Computed values

We ran r2SCAN+rVV10 on the (010) surface of Y5GaS9 (P-1) (ending in half a plane of S over S, from the bulk band edges) and found that its E_vac − E_VBM is 7.02 eV. When the (10-12) surface of Ba2CrNbO6 (P63/mmc) (ending in half a plane of O over Nb, from the bulk band edges) is calculated with r2SCAN+U, the E_vac − E_VBM is 5.23 eV. When the (100) face of ThPtSn intermetallic (F4̄3m, cubic) (a half layer of Pt termination above ThSn, from the bulk band edges) is calculated with HSE, the E_vac − E_VBM is 4.38 eV. When the (100) surface of SiTeS (P21/c) (ending in Te over S, from the bulk band edges) is calculated with r2SCAN+rVV10, the E_vac − E_VBM is 5.75 eV. When the perovskite TlCrO₃(010) surface (TlO termination above O, from the bulk band edges) is calculated with HSE, the E_vac − E_VBM is 5.30 eV. When the silver bismuth tungstate(112) surface (I4̄, tetragonal) (O termination above O, from the bulk band edges) is calculated with r²SCAN, the E_vac − E_VBM is 7.00 eV. When the (001) face of nickelpicromerite (K₂Ni(SO₄)₂·6H₂O) (H termination above a half layer of H, OH, 2 O, KH and SO₂H, from the bulk band edges) is calculated with r2SCAN+U, the E_vac − E_VBM is 6.57 eV. We ran HSE on the C₇H₅LaO₇S(100) surface (P1̄, triclinic) (H (out of 4 H) termination above H, O, O, O, C, 3 H (out of 4 H) and LaO, from the bulk band edges) and found that its E_vac − E_VBM is 6.82 eV. When the (100) surface of TiNbO4 (I41md) (ending in O over TiNbO2, from the bulk band edges) is calculated with HSE, the E_vac − E_VBM is 5.74 eV. When the (100) surface of GeVTe6 (C2/m) (ending in 2 Te over 2 Te and Te, from the bulk band edges) is calculated with HSE, the E_vac − E_VBM is 4.80 eV. We ran r2SCAN+U on the Co1 La1 O6 Se1(101̄0) surface (P312, trigonal) (Co termination above 2 O, from the bulk band edges) and found that its E_vac − E_VBM is 6.80 eV. When the (001) surface of Ca5Sb2As2 (Cmce) (ending in 2 Ca over Sb, from the bulk band edges) is calculated with HSE, the E_vac − E_VBM is 3.09 eV. We ran r2SCAN+U on the (110) face of nickel oxide Ni₅O₈ (C2/m, monoclinic) (O termination above O, from the bulk band edges) and found that its E_vac − E_VBM is 6.13 eV. We ran r²SCAN on the Ge1 O8 Zr3(001) surface (I4̄2m, tetragonal) (2 O termination above ZrGe, from the bulk band edges) and found that its E_vac − E_VBM is 7.88 eV. When the tin(II) tetraborate(100) surface (Pmn2₁, orthorhombic) (B termination above 2 O, from the bulk band edges) is calculated with HSE, the E_vac − E_VBM is 7.38 eV. We ran HSE on the (101) surface of Al2BiSb (I-42d) (ending in half a plane of Al over Bi, from the bulk band edges) and found that its E_vac − E_VBM is 4.96 eV. When the B6 C1 Li1(120) surface (Amm2, orthorhombic) (LiB termination above 2 B, from the bulk band edges) is calculated with HSE, the E_vac − E_VBM is 5.58 eV. We ran HSE on the As2 Cu1 O6(100) surface (C2/c, monoclinic) (O termination above O, As and O, from the bulk band edges) and found that its E_vac − E_VBM is 9.95 eV. When the C₁₁H₁₀Cl₂CuIN₂S₂(100) surface (P1̄, triclinic) (H (out of CH) termination above S (out of CS), C (out of CH), H (out of CH), H, C, S, C (out of CS), C, C (out of CH) and H, from the bulk band edges) is calculated with HSE, the E_vac − E_VBM is 4.73 eV. We ran r²SCAN on the (001) surface of wadsleyite (Mg2SiO4) (Imma) (ending in half a plane of Mg2O8 over Mg, from the bulk band edges) and found that its E_vac − E_VBM is 7.17 eV. We ran r2SCAN+rVV10 on the (110) surface of BiIn2Te4 (P4/nnc) (ending in half a plane of Bi over Te, from the bulk band edges) and found that its E_vac − E_VBM is 5.05 eV. We ran r2SCAN+rVV10 on the (110) surface of AgInSeS (Cc) (ending in Ag over Se, from the bulk band edges) and found that its E_vac − E_VBM is 5.52 eV. When the Ca4 Ge1 Se5(100) surface (I4, tetragonal) (GeSe termination above CaSe, from the bulk band edges) is calculated with r2SCAN+rVV10, the E_vac − E_VBM is 5.22 eV. When the (213̄1) face of yttrium zirconium oxide Y₃ZrO₆ (R3̄, rhombohedral) (O termination above 2 O, from the bulk band edges) is calculated with HSE, the E_vac − E_VBM is 2.85 eV.